Sn4AgIr3Ba2 [C222], Pb incorporated on the Sn sublattice (PbSn) (site 1 of 3), on 1 of 12 sublattice sites by r2SCAN meta-GGA -> ΔE_sub 0.68 eV
MnRb2Cl4 [I4/mmm], I incorporated on the Cl sublattice (ICl) (next to 1 Mn), on 1 of 16 sublattice sites by RS-DDH -> calculated widest DOS gap near the Fermi level E_F 6.213 eV, calculated occupied-unoccupied gap 6.213 eV, total spin magnetic moment of the cell 0.000 Bohr magnetons, maximum local spin moment 4.611 Bohr magnetons
Mn2Co4Au2N [I4/mmm] by DFT-LDA (remark: doubtful: it includes the strain energy of another functional's geometry) -> enthalpy of formation -0.03 eV per atom
CrTa5(010) surface [Cmmm], 13.6 Å thin film by BEEF-vdW -> near-Fermi-level density of states (DOS, window half-width ≈ 0.2 eV) 1.268 states/eV per atom
Pt2CoRh(11-20) surface [R-3m], 4.0 Å thin film by HSEsol -> near-Fermi-level density of states (DOS, window half-width ≈ 0.2 eV) 0.353 states/eV per atom, maximum local spin moment 2.469 Bohr magnetons
InCu2Pd3 [Cmmm] by DFT (PBEsol) -> enthalpy of formation -0.31 eV per atom
AuTiZr2(110) surface [P4/mmm], 4.4 Å thin film by BEEF-vdW -> near-Fermi-level density of states (DOS, window half-width ≈ 0.2 eV) 1.511 states/eV per atom
CuAu2Ti [P4/mmm] by EAM (force field) (remark: doubtful: it relaxed to a cell whose proportions differ from the given one's by over 8%) -> Voigt–Reuss–Hill shear modulus 22.04 GPa, Young's modulus (Voigt–Reuss–Hill average) 62.31 GPa, second-order elastic constant C11 146.1 GPa, second-order elastic constant C12 95.77 GPa, second-order elastic constant C13 118.9 GPa, second-order elastic constant C33 122.5 GPa
Mg3V2O8 [Cmce], Pt substituting for Mg (site 1 of 2), 1 in 6 by HSE06 hybrid DFT -> calculated widest DOS gap near the Fermi level E_F 1.830 eV, calculated occupied-unoccupied gap 1.066 eV; vs measured: undoped Mg3V2O8 (Cmce): optical gap 3.85 eV (fundamental absorption boundary, optical absorption)
Ga2MnO4(110) surface [C2/m], 11.5 Å thin film by DFT-LDA (remark: not the ground state) -> electron affinity 4.47 eV
AlNb4C2 [Cmcm], Cd incorporated on the Al sublattice (CdAl), on 1 of 4 sublattice sites by r2SCAN meta-GGA -> lattice constant a 3.298 Å, unit cell dimension b 10.68 Å, cell parameter along the c axis 11.31 Å, mean dopant–neighbour distance over the 6 closest atoms 2.739 Å, lattice volume change on a per-atom basis 1.357 %
Sc3Rh2 [P-3m1] by PET-OMat-S (machine-learned potential) -> Voigt–Reuss–Hill shear modulus 27.06 GPa, Young's modulus (Voigt–Reuss–Hill average) 74.61 GPa, second-order elastic constant C11 140.3 GPa, second-order elastic constant C12 83.19 GPa, second-order elastic constant C13 87.11 GPa, second-order elastic constant C33 125.1 GPa